DFT results

HgK4P2 in R-3m, no. 166 was studied in DFT (PBE), where its theoretical smallest direct gap equals 1.176 eV.
Within DFT (PBEsol), a (110)-oriented film of GaFe3 (t ≈ 8 Å, outermost Fe atoms replaced with Ru) is found to have a density of states within about 0.2 eV of the Fermi level of 1.010 states/eV per atom, a spin polarisation near the Fermi level of 0.64 % and a largest spin moment on one atom of 2.247 μB.
Within HSE06@PBE, Na substituting for Ag in AgAuF4 in I4/mcm (1 in 4) is found to have a theoretical gap between filled and empty levels of 2.881 eV.
Within PET-MAD-S 1.6 (machine-learned potential), MoNbN2 in P-6m2, no. 187 is found to have a bulk modulus of 256 GPa.
MgGaAlO4(11-20) in R3m, no. 160 (7.9 Å thick) was studied in BLYP, where its theoretical smallest direct gap equals 2.388 eV.
stannous fluoride(001) in P4_12_12, no. 92 (6.4 Å thick) was studied in DFT (PBE), where its mean distance to the nearest neighbour equals 2.180 Å, its distance between the film's outermost nuclei equals 3.890 Å and its shortest distance between two atoms equals 2.123 Å.
Within PBE+D3(BJ), a H_i (q = 0) center in W2Ta2Se5Te3 in P3m1, no. 156 (36-atom supercell) (remark: doubtful) is found to have a density of states within about 0.4 eV of the Fermi level of 0.357 states/eV per atom.
Within hybrid DFT (HSE06), a Sn_P center (site 2 of 2) in Al4P3As in Amm2, no. 38 (sublattice concentration 1/18) (remark: doubtful: the result may have an error that comes from the set-up or the analysis) is found to have a theoretical widest gap near the Fermi level of 0.689 eV.
As measured, SnO (P4/nmm) has an ionisation energy of 4.65 eV (film, p-type, measured in air, photoelectron spectroscopy in air). A sheet of α-SnO in P4/nmm (4 layers) was studied in r2SCAN+D3(BJ), where its ionization potential equals 4.3 eV.
Within SevenNet-0 (machine-learned potential), InAl3BP5 in Cm, no. 8 is found to have a formation energy of -0.4 eV/atom.
A V_Se (q = 0) center in a sheet of niobium diselenide (36-atom host supercell, Se-rich regime) was studied in DFT (PBE), where its formation energy equals 1.1 eV.
AlInPAs(11-20) in R3m, no. 160 (6.1 Å thick) was studied in DFT-LDA, where its mean distance to the nearest neighbour equals 2.412 Å, its distance between the film's outermost nuclei equals 4.774 Å and its shortest distance between two atoms equals 2.330 Å.
Within DFT-LDA, PbPt2O4 in P-1, no. 2 (remark: doubtful) is found to have a density of states within about 0.4 eV of the Fermi level of 0.296 states/eV per atom.
Experimentally, SiC (phase not stated) has a mean surface energy of 2.8 J/m² (ceramic). silicon carbide(11-20) in P6_3/mmc, no. 194 (7.1 Å thick) was studied in DFT (PBE) (remark: doubtful: it includes the strain energy of another functional's geometry), where its surface energy equals 2.8 J/m2.
Within DFT-LDA, a neutral Cu interstitial in In2GeSiO7 in Cm (33-atom cell, from the pure elements) is found to have a formation energy of 3.0 eV.
PbSrTe2(11-20) in R-3m, no. 166 (9.4 Å thick) was studied in CHGNet 0.3.0 (machine-learned potential), where its surface energy equals 0.2 J/m2.
Within DFT (PBE), TaNb3O8 in C2/m is found to have a lattice constant a of 9.937 Å, a lattice constant b of 5.830 Å, a lattice constant c of 4.964 Å, a density of 6.787 g/cm³, a mean distance to the nearest neighbour of 2.028 Å and a β of the conventional cell of 90.06 °.
In experiments on NbGe2 (P6222), the formation enthalpy is -20.8 kcal/mol (298 K). Within SCAN, CrSi2-type niobium digermanide (remark: doubtful: it includes the strain energy of another functional's geometry) is found to have a formation energy of -0.4 eV/atom.
Within DFT (PBE), SnGeO4(100) in P-42_1m, no. 113 (4.7 Å thick) is found to have a theoretical smallest direct gap of 2.127 eV.
Within HSE06@PBE, Cd5S4Se(11-20) in R3m, no. 160 (8.5 Å thick) is found to have a theoretical band gap of 2.4 eV.
Within DFT (PBEsol), GeSi3 in R-3m, no. 166 is found to have a density of states within about 0.4 eV of the Fermi level of 0.471 states/eV per atom.
Within hybrid DFT (HSE06), dysprosium tantalate in P2/c, no. 13 (remark: not the ground state) is found to have a magnetic moment of 0.8 μB/atom.
A (001)-oriented film of magnesium sulfide (t ≈ 10 Å, outermost Mg atoms replaced with Sn) was studied in DFT (PBEsol), where its theoretical band gap equals 0.6 eV.
A C_N center in germanium nitride in I-43d, no. 220 (sublattice concentration 1/16) was studied in DFT (PBE), where its substitution energy equals 2.0 eV.